We ran DD-r²SCAN on La on Zr's site in ZrSiO4 (I41/amd) (in its lowest form at each charge) (remark: the supercell may bias an open shell's anisotropy; not checked against measurements) and found that its slope of the defect formation energy versus biaxial strain in the (001) plane (tensile positive) for charge state 0 is -311 meV/%, its dE_f/dε for uniaxial stress ∥ [100] (ε > 0 in tension, q = 0, min. over orientations) is -156 meV/% and its highest slope of formation energy vs. tensile strain among defect orientations, uniaxial stress along [100], charge 0 is -139 meV/%.
We ran r2SCAN meta-GGA on Fe on Ti's site in anatase TiO2 (I41/amd) (in its lowest form at each charge) (remark: the supercell may bias an open shell's anisotropy; not checked against measurements) and found that its rate of change of the formation energy with equibiaxial tensile strain in (001), charge -2, Fermi level at the top of the valence band is -172 meV/% and its linear coefficient of E_f(ε) for uniaxial stress in the [100] direction, ε > 0 in tension, charge state -2, εF at the VBM is -70 meV/%.
We ran r2SCAN meta-GGA on the H-vacancy pair (H(i)–V(O)) in monoclinic hafnium dioxide (most stable geometry for each charge state) (remark: the supercell may bias an open shell's anisotropy; not checked against measurements) and found that its rate of change of the formation energy with equibiaxial tensile strain in (001), charge -2, Fermi level at the top of the valence band is -134 meV/% and its linear coefficient of E_f(ε) for uniaxial stress in the [100] direction, ε > 0 in tension, charge state -2, εF at the VBM is -115 meV/%.
We ran HSEsol on Mg-site Li (Li(Mg)) in magnesium monoxide (MgO) (most stable geometry for each charge state) (remark: the supercell may bias an open shell's anisotropy; not checked against measurements) and found that its lowest (most negative or least positive) strain derivative of the formation energy among defect orientations, (001) biaxial tension, q = 0 is -4 meV/%, its biaxial strain coefficient of the defect formation energy ((001) plane, tensile positive), highest value over all orientations, charge state 0 is 7 meV/%, its dE_f/dε for uniaxial stress ∥ [110] (ε > 0 in tension, q = 0, min. over orientations) is -2 meV/% and its highest slope of formation energy vs. tensile strain among defect orientations, uniaxial stress along [110], charge 0 is 3 meV/%.
We ran DD-r²SCAN on Ga-site Co (Co(Ga)) in indium gallium zinc oxide (InGaZnO4) (P2/m, No. 10) (cation-ordered structure, lowest-energy configuration for each charge state) (remark: the supercell may bias an open shell's anisotropy; not checked against measurements) and found that its rate of change of the formation energy with equibiaxial tensile strain in (001), charge -1, Fermi level at the top of the valence band is -102 meV/% and its linear coefficient of E_f(ε) for uniaxial stress in the [100] direction, ε > 0 in tension, charge state -1, εF at the VBM is -11 meV/%.
When Al-site Na (Na(Al)) in sapphire (aluminium oxide) (most stable geometry for each charge state) is calculated with HSEsol (remark: the supercell may bias an open shell's anisotropy; not checked against measurements), the rate of change of the formation energy with equibiaxial tensile strain in (001), charge -1, Fermi level at the top of the valence band is -312 meV/%, the strain derivative of the defect formation energy for uniaxial stress along [100] (tensile strain positive), charge state -1, EF at the VBM, minimum over defect orientations is -141 meV/% and the max ∂E_form/∂ε for [100] uniaxial stress, tension positive, maximum taken over orientations, charge state q = -1, εF = VBM is -89 meV/%.
When In-site Mo (Mo(In)) in bixbyite indium sesquioxide (most stable geometry for each charge state) is calculated with HSE06 hybrid DFT (remark: the supercell may bias an open shell's anisotropy; not checked against measurements), the (dE_f/dε_∥)_min over orientations, (001) biaxial strain, tension positive, q = +2, EF = E_VBM is 4 meV/%, the upper bound over defect orientations of the formation energy change per unit tensile biaxial strain in the (001) plane, charge +2, Fermi level at VBM is 38 meV/%, the strain derivative of the defect formation energy for uniaxial stress along [110] (tensile strain positive), charge state +2, EF at the VBM, minimum over defect orientations is -15 meV/% and the max ∂E_form/∂ε for [110] uniaxial stress, tension positive, maximum taken over orientations, charge state q = +2, εF = VBM is 18 meV/%.
We ran DD-r²SCAN on Si-site C (C(Si)) in alpha-quartz silicon(IV) oxide (most stable geometry for each charge state) (remark: the supercell may bias an open shell's anisotropy; not checked against measurements) and found that its rate of change of the formation energy with equibiaxial tensile strain in (001), charge +1, Fermi level at the top of the valence band is 72 meV/%, its strain derivative of the defect formation energy for uniaxial stress along [100] (tensile strain positive), charge state +1, EF at the VBM, minimum over defect orientations is 4 meV/% and its max ∂E_form/∂ε for [100] uniaxial stress, tension positive, maximum taken over orientations, charge state q = +1, εF = VBM is 81 meV/%.
When the vacancy-F pair (V(Si)–F(O)) in sinoite (disilicon dinitride oxide) (most stable geometry for each charge state) is calculated with DD-r²SCAN (remark: the supercell may bias an open shell's anisotropy; not checked against measurements), the rate of change of the formation energy with equibiaxial tensile strain in (001), charge -1, Fermi level at the top of the valence band is -96 meV/% and the linear coefficient of E_f(ε) for uniaxial stress in the [100] direction, ε > 0 in tension, charge state -1, εF at the VBM is -70 meV/%.
We ran HSE06 hybrid DFT on the O-Mg pair (O(i)–Mg(Si)) in β-trisilicon tetranitride (P63/m, No. 176) (most stable geometry for each charge state) (remark: the supercell may bias an open shell's anisotropy; not checked against measurements) and found that its rate of change of the formation energy with equibiaxial tensile strain in (001), charge -1, Fermi level at the top of the valence band is -255 meV/%, its strain derivative of the defect formation energy for uniaxial stress along [100] (tensile strain positive), charge state -1, EF at the VBM, minimum over defect orientations is -102 meV/% and its max ∂E_form/∂ε for [100] uniaxial stress, tension positive, maximum taken over orientations, charge state q = -1, εF = VBM is -58 meV/%.
When La-site Fe (Fe(La)) in hexagonal lanthanum(III) oxide (P-3m1, No. 164) (most stable geometry for each charge state) is calculated with r2SCAN meta-GGA (remark: the supercell may bias an open shell's anisotropy; not checked against measurements), the rate of change of the formation energy with equibiaxial tensile strain in (001), charge +2, Fermi level at the top of the valence band is 202 meV/%, the strain derivative of the defect formation energy for uniaxial stress along [100] (tensile strain positive), charge state +2, EF at the VBM, minimum over defect orientations is 22 meV/% and the max ∂E_form/∂ε for [100] uniaxial stress, tension positive, maximum taken over orientations, charge state q = +2, εF = VBM is 72 meV/%.
When Y-site Al (Al(Y)) in cubic yttrium(III) oxide (most stable geometry for each charge state) is calculated with r2SCAN meta-GGA (remark: the supercell may bias an open shell's anisotropy; unreliable, as a carrier is only weakly bound; not checked against measurements), the (dE_f/dε_∥)_min over orientations, (001) biaxial strain, tension positive, q = -1, EF = E_VBM is 73 meV/%, the upper bound over defect orientations of the formation energy change per unit tensile biaxial strain in the (001) plane, charge -1, Fermi level at VBM is 103 meV/%, the strain derivative of the defect formation energy for uniaxial stress along [110] (tensile strain positive), charge state -1, EF at the VBM, minimum over defect orientations is -1 meV/% and the max ∂E_form/∂ε for [110] uniaxial stress, tension positive, maximum taken over orientations, charge state q = -1, εF = VBM is 59 meV/%.
When Sn-site Y (Y(Sn)) in tetragonal rutile tin(IV) oxide (most stable geometry for each charge state) is calculated with DD-r²SCAN (remark: the supercell may bias an open shell's anisotropy; not checked against measurements), the rate of change of the formation energy with equibiaxial tensile strain in (001), charge +1, Fermi level at the top of the valence band is -160 meV/% and the linear coefficient of E_f(ε) for uniaxial stress in the [100] direction, ε > 0 in tension, charge state +1, εF at the VBM is -32 meV/%.
We ran HSE06 hybrid DFT on O-site N (N(O)) in cuprite (dicopper oxide) (most stable geometry for each charge state) (remark: the supercell may bias an open shell's anisotropy; not checked against measurements) and found that its (dE_f/dε_∥)_min over orientations, (001) biaxial strain, tension positive, q = +1, EF = E_VBM is -16 meV/%, its upper bound over defect orientations of the formation energy change per unit tensile biaxial strain in the (001) plane, charge +1, Fermi level at VBM is 40 meV/%, its strain derivative of the defect formation energy for uniaxial stress along [110] (tensile strain positive), charge state +1, EF at the VBM, minimum over defect orientations is -11 meV/% and its max ∂E_form/∂ε for [110] uniaxial stress, tension positive, maximum taken over orientations, charge state q = +1, εF = VBM is 14 meV/%.
We ran HSE06 hybrid DFT on an interstitial N atom (N(i)) in hafnium zirconate (HfZrO4) (Pc, No. 7) (ordered alloy, lowest-energy configuration for each charge state) (remark: the supercell may bias an open shell's anisotropy; not checked against measurements) and found that its slope of the defect formation energy versus biaxial strain in the (001) plane (tensile positive) for charge state 0 is -67 meV/% and its strain derivative of the defect formation energy under uniaxial tension along [100], charge state 0 is -33 meV/%.
When Ga-site Mg (Mg(Ga)) in β-gallia (C2/m, No. 12) (most stable geometry for each charge state) is calculated with HSEsol (remark: the supercell may bias an open shell's anisotropy; not checked against measurements), the slope of the defect formation energy versus biaxial strain in the (001) plane (tensile positive) for charge state 0 is -60 meV/% and the strain derivative of the defect formation energy under uniaxial tension along [100], charge state 0 is -14 meV/%.